First-principles data

gaseous MoCl(NCMe)⁻, quintet, rearranged, anion of: (acetonitrile)chloromolybdenum by B2GP-PLYP-D3(BJ)//ωB97X-D3(BJ) (remark: the singlet is spin-contaminated, so the true gap may differ much) → electronic energy of the singlet state with respect to the quintet state 0.52 eV